Calculations on monoclinic Ca2Au2GaAl3 intermetallic in Cm, monoclinic with r2SCAN meta-GGA yield an unscreened Drude plasma energy of 4.50 eV, a minimum unscreened ħω_p over polarizations of 3.97 eV, a lowest-energy plasmon of 13.38 eV, a solar absorptance at zero transmittance of 42 %, a visible light transmittance of a 10 nm film of 22 % and a width of the hyperbolic region of 0.00 eV.
With r2SCAN+U, we obtain for monoclinic calcium manganese fluoride (CaMnF5) in P2_1/c, monoclinic an average electron effective mass of 13.00 m_e.